Computed values

CH3 on silicon-terminated CoSi2(111) with a pre-existing 1,4-diisopropyl-1,4-diazabutadiene (iPr-DAD) coverage of 0.7 per nm² (1.49 nm² cell, iPr-dad: 1,4-diisopropyl-1,4-diazabutadiene) was studied in RPBE//rev-vdW-DF2 (remark: the same calculation in rev-vdW-DF2 missed its lab check on clean surfaces), where its adsorption energy (negative if bound) equals -1.88 eV. the reaction Ni(dmap)2(g) + 2 Al(CH3)3(g) → Ni(s) + 2 Al(dmap)(CH3)2(g) + C2H2(g) + 2 H2(g) (dmap: 1-dimethylamino-2-propoxide) was studied in ωB97M(2) with measured sublimation enthalpies (remark: the same calculation in ωB97M-V missed its lab check), where its reaction enthalpy at 298 K equals -0.61 eV.